DFT results

| crystal | case | theory | remark | electron affinity (EA) [eV] |
|---|---|---|---|---|
| SnSSe | 2D form | HSEsol | doubtful | 5.63 |
| molybdenum ditelluride | 2D form | PW91 | - | 3.87 |
| Sn3GeS8 | 2D form | PBEsol+D3(BJ) | - | 5.40 |
| Mo2SeTe3 | sheet, +1% uniaxial strain along a shortest lattice vector, other dimensions held | DFT (r2SCAN) | doubtful | 4.11 |
| W2Mo2S5Se3 | 2D form, uniaxially strained in-plane by +3.6%, normal to a shortest lattice vector | MS2 | doubtful | 4.06 |
| Sn3Ge5S4Se4 | sheet | DFT (PBEsol) | doubtful | 4.00 |
| BiSb3S6 | 2D form | DFT (LDA) | doubtful: the cells may differ in a second way, such as a distortion that only some of them made, so their differences needn't come from the stated change | 3.91 |
| MoSeTe | sheet | DFT (r2SCAN) | doubtful | 4.77 |